Computed values

rhombohedral Sc<sub>3</sub>HfZr<sub>4</sub>N<sub>8</sub> (R-3m) by r2SCAN → reflection dip wavelength λ<sub>dip</sub> 460 nm, dip reflectance 3 %
orthorhombic Zr<sub>2</sub>Zn<sub>3</sub>Al (Fmmm) by r2SCAN → reflection dip wavelength λ<sub>dip</sub> 400 nm, dip reflectance 38 %
orthorhombic Y<sub>2</sub>RhIrZn (Imm2) by r2SCAN → reflection dip wavelength λ<sub>dip</sub> 490 nm, dip reflectance 44 %
orthorhombic CsZnSbTe<sub>3</sub> (Cmcm) by r2SCAN+rVV10 → reflection dip wavelength λ<sub>dip</sub> 440 nm, dip reflectance 39 %
trigonal AuInTe (P3m1) by r2SCAN+rVV10 → reflection dip wavelength λ<sub>dip</sub> 560 nm, dip reflectance 57 %
orthorhombic La<sub>3</sub>Y<sub>2</sub>Au<sub>3</sub> (Immm) by r2SCAN → reflection dip wavelength λ<sub>dip</sub> 650 nm, dip reflectance 55 %
Ba3LaO4 (C2/m) by r2SCAN → reflection dip wavelength λ<sub>dip</sub> 610 nm, dip reflectance 1 %
cubic CrMnRhGa (F-43m) by r2SCAN → reflection dip wavelength λ<sub>dip</sub> 460 nm, dip reflectance 39 %
Sr3Pd2Si4 (C2/m) by r2SCAN → reflection dip wavelength λ<sub>dip</sub> 430 nm, dip reflectance 34 %
ErMg (Pm-3m) by r2SCAN → reflection dip wavelength λ<sub>dip</sub> 480 nm, dip reflectance 51 %
Ca4RhAu2 (R-3m) by r2SCAN → reflection dip wavelength λ<sub>dip</sub> 740 nm, dip reflectance 55 %
La4NTeSe2 (Cmcm) by r2SCAN+rVV10 → reflection dip wavelength λ<sub>dip</sub> 540 nm, dip reflectance 17 %
tetragonal Sc<sub>6</sub>NiRu (I4/mmm) by r2SCAN → reflection dip wavelength λ<sub>dip</sub> 520 nm, dip reflectance 41 %
monoclinic Ba<sub>2</sub>YIn<sub>2</sub>Bi<sub>4</sub> (C2/m) by r2SCAN+rVV10 → reflection dip wavelength λ<sub>dip</sub> 740 nm, dip reflectance 40 %
tetragonal Ba<sub>2</sub>Sc<sub>2</sub>Sn<sub>2</sub>O (I4/mmm) by r2SCAN → reflection dip wavelength λ<sub>dip</sub> 620 nm, dip reflectance 35 %
orthorhombic Hf<sub>7</sub>B<sub>6</sub>CN<sub>2</sub> (Cmmm) by r2SCAN → reflection dip wavelength λ<sub>dip</sub> 580 nm, dip reflectance 47 %